formula  system  theory  remark  reaction enthalpy ΔH at T = 298 K [eV]
the reaction Cu(P(CH3)3)(acac)(g) + Al(CH3)3(g) → Cu(s) + Al(acac)(CH3)2(g) + P(CH3)3(g) + CH3(g)  acac: acetylacetonate  CCSD(T) with measured sublimation enthalpies  -  -0.41
reaction Ni(CH2CHCH2)Cp(g) + 16 H2O(g) → Ni(s) + 8 CO2(g) + 21 H2(g)  -  ωB97M(2) with measured sublimation enthalpies  the same calculation in ωB97M-V missed its lab check  6.18
the reaction Ir(C2H4)2(acac)(g) + N2H4(g) → Ir(s) + 5/2 C2H4(g) + 2 HCN(g) + 2 CO(g) + 7/2 H2(g)  acac: acetylacetonate  CCSD(T) with measured sublimation enthalpies  -  3.34